Computed values

compound & case & theory & remark & Ru 3d5/2 core-level binding energy (CLBE, Fermi-level reference, aligned to one measured peak) [eV] & Ru 3d5/2 core-level shift with respect to the substrate line [eV] & initial-state contribution to the Ru 3d5/2 core-level shift relative to the substrate peak [eV] & final-state (screening) contribution to the Ru 3d5/2 binding energy shift from the substrate line [eV] \\
\hline
bare Ru(0001) & surface Ru atom (bonded to H and 9 Ru, and to Al of the adsorbate; level with the adsorbate-free surface's top heavy atom; one of 3 alike) beside intact adsorbed AlH3(NMe3), coverage 0.99 per nm² & r2SCAN ΔSCF on r2SCAN+rVV10 geometries & its lab check passed, but had no case like this & 279.75 & -0.24 & -0.32 & 0.08 \\